Simulation summary

Task: estimate the r2SCAN+rVV10 result for the Si-terminated fluorite CoSi2(111) / one sheet of h-BN / Si-terminated fluorite CoSi2(111) junction (listed from the bottom up, matched at 4:9:4 surface cells, close-packed rows parallel, the two leads twinned, taking the sheet's zigzag rows) (remark: an idealized interface).
Answer: interlayer spacing (between the lower CoSi2 and the h-BN) 3.35 Å, shortest Si-B distance (between the lower CoSi2 and the h-BN) 3.41 Å and shortest Si-N distance (between the lower CoSi2 and the h-BN) 3.40 Å

Q: What does r2SCAN give for Se on O's site in alpha-Al2O3 (R-3c) (net spin 0 μB at charge +6 and 1 μB at charge +5) (remark: it has rearranged away from the named sites; an unsure charge correction; one charge would lose its carrier to a band; such values missed their lab check)?
A: The emission width at 0 K (electron capture at charge +6) is 0.72 eV.

Q: What does HSE06 on r2SCAN geometries give for a Ga atom (neighbours O at 1.80, 1.82, 1.85 and 1.89 Å; nearest metal Zn at 2.84 Å; 2.59 Å from the defect) at interstitial H (charge 0; as H on metal; nearest metals Zn at 1.9 Å, In at 2.0 Å, Ga at 2.6 Å, In at 2.9 Å and Zn at 3.0 Å) in amorphous In-Ga-Zn-O (In:Ga:Zn = 3:1:2) (remark: a learned potential made the glass; the structure isn't a minimum in HSE06; this method's Ga and In couplings were 30 to 70% too small in two measured radicals; the isotropic part lacks core polarization; this form is never the stable one in HSE06)?
A: The isotropic ⁶⁹Ga hyperfine coupling is -24.9 MHz, the principal ⁶⁹Ga hyperfine value (smallest in size) is -23.8 MHz, the principal ⁶⁹Ga hyperfine value (middle in size) is -24.9 MHz and the principal ⁶⁹Ga hyperfine value (largest in size) is -25.9 MHz.

Q: What does B2GP-PLYP-D3(BJ)//ωB97X-D3(BJ) give for the gas-phase reaction e + SnH(NH2)2 → Sn(NH2)2 + H⁺ + 2e (remark: not checked against measurements)?
A: The thermochemical threshold energy at 0 K is 14.49 eV.

Task: estimate the PBEsol result for an Au atom occupying a Ti lattice site (Au_Ti) in C54 titanium disilicide (Fddd) (remark: not checked against measurements).
Answer: lowest principal value of the elastic dipole (positive if it expands the crystal) 0.4 eV, middle principal value of the elastic dipole (positive if it expands the crystal) 3.2 eV and highest principal value of the elastic dipole (positive if it expands the crystal) 4.8 eV

Task: estimate the HSE06 on r2SCAN geometries result for an O atom (bonded to 4 In; 3.70 Å from the defect) at interstitial H (charge -1; as H on metal; nearest metals In at 2.0 Å, In at 2.0 Å, Zn at 2.4 Å, Zn at 2.8 Å and In at 3.6 Å) in amorphous In-Ga-Zn-O (In:Ga:Zn = 5:1:3) (remark: such values missed their lab check; a learned potential made the glass; usually not the lowest form at this charge).
Answer: quadrupole coupling C_Q of ¹⁷O 2.73 MHz

Task: estimate the rev-vdW-DF2 result for the conversion of adsorbed MoHO2Br and adsorbed hydrogen into adsorbed MoO2Br and adsorbed H2 on Mo(110) (remark: this method puts whole depositions too far uphill).
Answer: reaction energy (each species adsorbed separately) 0.86 eV

Task: estimate the r2SCAN+rVV10 result for the ligand transfer F* + Al(CH3)3 → CH3* + AlF(CH3)2, which hands CH3 to a top Ga atom (originally bonded to 5 F) on five-coordinate site of GaF3(01-12) (cell area 2.01 nm²).
Answer: zero-point correction to the reaction energy (from the separated reactants to the separated products) 0.04 eV

Task: estimate the r2SCAN+rVV10 result for the reaction Hf* + 4 F* + HCl(g) → Hf vacancy + HfF3Cl(g) + HF(g) at a top Hf atom (originally bonded to 6 F) on a-HfOF2 (cell area 1.39 nm²) (remark: this method missed its lab check on which materials etch; one site of one small amorphous model).
Answer: overall reaction energy per atom removed 3.13 eV

Task: estimate the PBEsol on HSE06 geometries result for interstitial H (charge +1; 1.5 Å into the amorphous SiO2 from the interface; nearest its centre are H at 0.0 Å, O at 1.0 Å and O at 2.1 Å) in a stack of monoclinic HfO2(001) film on an amorphous SiO2 substrate (remark: atoms' shifts narrowly missed their lab check; one small model of the interface).
Answer: initial-state Si 2p binding-energy shift caused by the defect (one atom 3.9 Å from the defect's centre) 0.33 eV

Task: estimate the scalar-relativistic MP2 result for an isolated neutral Li–Au atom pair (lowest-energy state found, zero impact parameter, as a function of c.m. collision energy) (remark: not checked against measurements).
Answer: distance of closest approach (at 1 eV) 1.508 Å, distance of closest approach (at 3 eV) 1.418 Å, distance of closest approach (at 10 eV) 1.234 Å, distance of closest approach (at 30 eV) 1.011 Å, distance of closest approach (at 100 eV) 0.756 Å and distance of closest approach (at 300 eV) 0.544 Å

Q: What does r2SCAN on r2SCAN+rVV10 geometries give for the reaction Si-H + CH3OH → Si-OCH3 + H2 of one molecule with one Si-H bond in hydrogenated amorphous silicon carbonitride (SiCN:H) with 39% H (modelled as Si36N22C28H54) (at one 1.49 Å bond picked as typical, with the attacked Si bonded to 2 H and 2 C, and the leaving H to 1 Si) (remark: barely checked against measurements; the glass is a bond-switching model; probably about 0.2 eV too low, to judge by coupled cluster on molecules)?
A: The transition-state energy (relative to the free gas and the empty glass) is 1.65 eV and the activation barrier (from the molecule's lowest state beside the bond) is 1.87 eV.